First-principles data

β-gallia, Hg_Ga center, charge 0, spin 1/2, on the Ga site with 6 O at a mean 2.00 Å, about C1 symmetry, nucleus: Ga with 6 O at 1.94 to 2.04 Å, 3.13 Å from the atom with the most spin | PBEsol on HSE06 geometries (remark: the isotropic part lacks core polarization) | isotropic ⁶⁹Ga hyperfine coupling a: -16.9 MHz | axial ⁶⁹Ga hyperfine coupling b (A∥ = a + 2b): -0.45 MHz
wurtzite GaN (P63mc), In on Ga's site next to Mn on Ga's site, charge +1, spin 3/2, about C1 symmetry, nucleus: Ga with 4 N at 1.93 to 1.99 Å, 3.21 Å from the atom with the most spin | PBEsol on HSE06 geometries (remark: the isotropic part lacks core polarization) | isotropic ⁶⁹Ga hyperfine coupling a: 30.4 MHz | axial ⁶⁹Ga hyperfine coupling b (A∥ = a + 2b): 2.66 MHz